Simulation summary

At the HSE06 level, zirconium disulfide (No. 227) shows an atomic volume of 23.8 Å³ per atom.
At the PBEsol level, Al2Ga2NAs3 (No. 8) shows an atomic volume of 19.1 Å³ per atom.
According to LDA, LaCo2B2 (I4/mmm) (-1% biaxial strain in the (001) plane) has an atomic volume of 12.4 Å³ per atom.
At the PBEsol level, Cd4In6O12Te (No. 217) shows an atomic volume of 19.9 Å³ per atom.